Formula  Symmetry  System  Method  Remark  E$_{surf}$ [J m-2]
CoNi  C2/m  (001) surface, 15.1 Å film  mBEEF  doubtful: it includes the strain energy of another functional's geometry  2.04
(10$\bar{1}$0)-oriented N2 O1 Ti6 surface  P$\bar{3}$1m, trigonal  4.5 Å film  HSE06 hybrid DFT  doubtful: it includes the strain energy of another functional's geometry  2.79
(11$\bar{2}$0)-oriented Al2 In2 N3 P1 surface  P3m1, trigonal  5.1 Å film  SevenNet-l3i5 (machine-learned potential)  -  0.73
(010)-oriented Pd5 Se1 surface  C2/m, monoclinic  10.8 Å film  DFT (PBEsol)  -  1.24
(100)-oriented Be1 Te3 Zn2 surface  Imm2, orthorhombic  8.4 Å film  PBEsol+D3  doubtful: it includes the strain energy of another functional's geometry  0.59
(11$\bar{2}$0)-oriented Br1 Cu1 O2 Sr2 surface  R$\bar{3}$m, rhombohedral  6.0 Å film  r²SCAN+SOC  doubtful: it includes the strain energy of another functional's geometry  0.72
(010)-oriented Cu1 V5 surface  Cmmm, orthorhombic  18.0 Å film  BEEF-vdW  doubtful: it includes the strain energy of another functional's geometry  2.93
(100)-oriented Co3 Ta1 surface  I4/mmm, tetragonal  9.0 Å film  DFT (PBEsol)  -  3.26
(010)-oriented Cu7 Ni3 surface  C2/m, monoclinic  3.5 Å film  r2SCAN meta-GGA  -  2.02
(010)-oriented As1 Cu1 O4 Pb1 surface  P$\bar{1}$, triclinic  11.4 Å film  WC  doubtful: it includes the strain energy of another functional's geometry  0.36
TaW5Mo4  P4/mmm  (110) surface, 6.7 Å film  HSE06 hybrid DFT  doubtful: it includes the strain energy of another functional's geometry  3.64
(11$\bar{2}$0)-oriented Cr3 N1 surface  P6$_{3}$22, hexagonal  11.5 Å film  PET-OMat-S (machine-learned potential)  -  2.68
(100)-oriented Cu1 La1 O3 surface  P2$_{1}$/c, monoclinic  12.8 Å film  DFT (PBEsol)  -  0.68
Pt2Ni5  C2/m  (100) surface, 7.9 Å film  DFT (PBEsol)  -  2.71
(110)-oriented Ag2 Hf1 Zr1 surface  P4mm, tetragonal  12.1 Å film  WC  doubtful: it includes the strain energy of another functional's geometry  1.85
TaRuCu2  I4/mmm  (100) surface, 7.3 Å film  DFT (PBEsol)  -  2.60
(100)-oriented Cd4 Mg1 S5 surface  I$\bar{4}$m2, tetragonal  8.2 Å film  r2SCAN meta-GGA  -  0.50
(100)-oriented Ca1 Ga4 surface  I4/mmm, tetragonal  8.6 Å film  DFT (PBEsol)  -  0.76
(11$\bar{2}$0)-oriented Ge1 Ni2 Sr1 surface  R$\bar{3}$m, rhombohedral  8.2 Å film  r2SCAN meta-GGA  -  1.24
(101)-oriented Cu2 Ga1 La2 surface  P4/mbm, tetragonal  3.5 Å film  WC  doubtful: it includes the strain energy of another functional's geometry  1.33
(100)-oriented H1 O1 Se1 Y1 surface  P2$_{1}$/m, monoclinic  5.1 Å film  r²SCAN+D3(BJ)-ATM  -  0.62
(100)-oriented Ba1 Pd2 Sb2 surface  P4/nmm, tetragonal  7.1 Å film  HSE12s  doubtful: it includes the strain energy of another functional's geometry  0.72
Pt4Cu  R-3m  (10-11) surface, 4.7 Å film  PET-OMat-S (machine-learned potential)  -  1.71
(100)-oriented Ni8 Pt1 surface  I4/mmm, tetragonal  15.0 Å film  PET-OMat-S (machine-learned potential)  -  2.26
(100)-oriented Cd5 S3 Se2 surface  Immm, orthorhombic  5.8 Å film  DFT (PBEsol)  -  0.77
ZrRh5In4  P4/mmm  (110) surface, 6.9 Å film  DFT (PBEsol)  -  1.36
(010)-oriented B4 Mn2 Ta1 surface  Immm, orthorhombic  6.2 Å film  DFT (PBEsol)  -  3.83
(111)-oriented In2 N1 Sc6 surface  Fm$\bar{3}$m, cubic  5.1 Å film  r²SCAN+SOC  doubtful: it includes the strain energy of another functional's geometry  1.31
(100)-oriented Cu1 Mg4 Rh1 surface  I422, tetragonal  9.5 Å film  r2SCAN meta-GGA  -  1.37
(100)-oriented Ga1 In1 N1 Sb1 surface  Pmn2$_{1}$, orthorhombic  9.6 Å film  MACE-MPA-0 (machine-learned potential)  -  0.27
RbNiBr$_{3}$ (rubidium nickel tribromide)  P6$_{3}$/mmc, hexagonal  (10$\bar{1}$0) facet, 18.8 Å film  SevenNet-l3i5 (machine-learned potential)  not the ground state  0.06
(11$\bar{2}$0)-oriented Ag3 Te1 surface  P6$_{3}$/mmc, hexagonal  9.2 Å film  HSE06 hybrid DFT  doubtful: it includes the strain energy of another functional's geometry  0.34